DFT results

Crystal & Space group & System & Functional & Remark & Binding energy (positive for attraction) [eV] \\
\hline
Rh & Fm-3m & interstitial N paired with Al substituting for Rh, 108-site supercell, pair separation 4.27 Å, 1 common host neighbor, N coordinated by 6 Rh & RPBE on rescaled r²SCAN geometries & not checked against measurements & 0.055 \\
Mo & Im-3m & Si-O pair (Si on Mo's site and interstitial O), 108-site supercell, 2.76 Å apart, sharing no host neighbours, O beside 5 Mo & PBEsol on rescaled r²SCAN geometries & not checked against measurements; the interaction reaches far, so further shells and periodic images may matter & 0.206 \\